{"compound": "Ni₄TmZn", "space_group": "F4̄3m", "system": "(100) surface", "method": "RPBE", "non-dissociative CO adsorption energy with the RPBE functional [eV]": -1.99}